Simulation summary

At the r²SCAN-L level, monoclinic vanadium tetraphosphide (space group C2/m) shows a DOS within ~0.2 eV of EF of 0.421 states/eV per atom.

At the DFT-PBEsol level, the (10-10) surface of LaScNi2Sn2 (space group P-3m1) (7.6 Å film) shows a DOS within ~0.2 eV of EF of 0.977 states/eV per atom.